{"compound": "RbCdF2Cl", "space_group": "P4mm", "method": "AFQMC", "E_coh per atom [eV/atom]": 3.332}
{"compound": "SrSiP2", "space_group": "I-42d", "method": "AFQMC", "E_coh per atom [eV/atom]": 4.168}
{"compound": "tetragonal CdCN2", "space_group": "I-4m2", "method": "AFQMC", "E_coh per atom [eV/atom]": 4.456}
{"compound": "tetragonal CsLiMgS2", "space_group": "I-4m2", "method": "AFQMC", "E_coh per atom [eV/atom]": 3.637}
{"compound": "rhombohedral Li3MoO3F3", "space_group": "R3", "method": "AFQMC", "E_coh per atom [eV/atom]": 4.874}
{"compound": "trigonal CsRbLiAlH6", "space_group": "P3m1", "method": "AFQMC", "E_coh per atom [eV/atom]": 2.460}
{"compound": "cubic InBr", "space_group": "Fm-3m", "method": "AFQMC", "E_coh per atom [eV/atom]": 2.748}
{"compound": "monoclinic NaLi5O6", "space_group": "Cm", "method": "AFQMC", "E_coh per atom [eV/atom]": 3.625}
{"compound": "SiTeS", "space_group": "Ima2", "method": "AFQMC", "E_coh per atom [eV/atom]": 3.769}
{"compound": "triclinic Ba2S3", "space_group": "P-1", "method": "AFQMC", "E_coh per atom [eV/atom]": 4.386}
{"compound": "RbCaCl3", "space_group": "Pm-3m", "method": "AFQMC", "E_coh per atom [eV/atom]": 3.923}
{"compound": "tetragonal AgInGeO4", "space_group": "I-4", "method": "AFQMC", "E_coh per atom [eV/atom]": 4.334}
{"compound": "rhombohedral Ba2CaB2O6", "space_group": "R-3m", "method": "AFQMC", "E_coh per atom [eV/atom]": 6.237}
{"compound": "rhombohedral Sb2S3", "space_group": "R-3m", "method": "AFQMC", "E_coh per atom [eV/atom]": 3.173, "observed": "Sb2S3 (Pnma): cohesive energy = 3.12 eV per atom (heats of formation)"}
{"compound": "rhombohedral InSe", "space_group": "R-3m", "method": "AFQMC", "E_coh per atom [eV/atom]": 3.252}
{"compound": "orthorhombic Li2SOH2", "space_group": "Pmn21", "method": "AFQMC", "E_coh per atom [eV/atom]": 3.572}